At the r2SCAN meta-GGA level, Mg$_{13}$Mn (space group No. 12) shows a mean Bader charge on manganese atoms of -6.83 e. At the r2SCAN meta-GGA level, HfPdCu (space group No. 129) shows a 5d-projected electron count per Hf site in the occupied bands of 3.1, a centre of gravity of the occupied Hf 5d states with respect to the Fermi energy of -2.84 eV, a 4d-projected electron count per Pd site in the occupied bands of 9.2, a centre of gravity of the occupied Pd 4d states with respect to the Fermi energy of -3.71 eV, a 3d-projected electron count per Cu site in the occupied bands of 9.7 and a centre of gravity of the occupied Cu 3d states with respect to the Fermi energy of -3.50 eV. At the r2SCAN meta-GGA level, La$_{3}$Ni$_{3}$Sb$_{4}$ (space group No. 220) shows an interband ε$_{2}$ at 3 eV of 13 and an interband ε$_{2}$ at 5 eV of 11. At the r2SCAN meta-GGA level, Ba$_{7}$Ca$_{5}$ (space group No. 65) shows an average volume per atom of 55.5 Å^3/atom. At the r2SCAN meta-GGA level, Nb$_{2}$Fe$_{3}$Ir (space group No. 194) shows a Nb 4d partial density of states at the Fermi level per eV per Nb atom of 1.22, a Fe 3d partial density of states at the Fermi level per eV per Fe atom of 0.57 and an Ir 5d partial density of states at the Fermi level per eV per Ir atom of 0.52. According to r2SCAN+rVV10, AgMn$_{2}$InSe$_{4}$ (space group No. 121) has an elastic modulus c$_{11}$ of 65.3 GPa, an elastic modulus c$_{12}$ of 49.1 GPa, an elastic modulus c$_{13}$ of 48.8 GPa, an elastic modulus c$_{33}$ of 63.2 GPa, an elastic modulus c$_{44}$ of 18.0 GPa and an elastic modulus c$_{66}$ of 19.0 GPa. At the r2SCAN meta-GGA level, KPt$_{5}$ (space group No. 191) shows a volume-normalised absorption cross-section of a small spherical particle in water over 400–700 nm of 15 μm²/μm³ and a volume-normalised absorption cross-section of a small spherical particle in water over 700–1350 nm of 3.8 μm²/μm³. According to r2SCAN+rVV10, C$_{14}$H$_{10}$IN$_{3}$O$_{2}$ (space group No. 2) has a NN C–H separation of 1.08 Å, a NN O–N separation of 1.23 Å, a NN C–N separation of 1.29 Å, a C–C nearest-neighbor distance of 1.38 Å and a NN C–I separation of 2.11 Å.